crystal, symmetry, system, theory, squared amplitude of the normalised mass-weighted eigenvector on one O atom at a distance of 1.43 Å from the defect N, fraction of the mode's kinetic energy localized on the defect's N atom
HfO2, Pca21, "defect pair of substitutional Al on the Hf site and substitutional N on the O site (Al_Hf–N_O), charge +1, at a 3-fold site of O, C1 symmetry, local vibrational mode: the only one, mainly a stretch of O-N", DFT (r2SCAN), 0.50, 0.49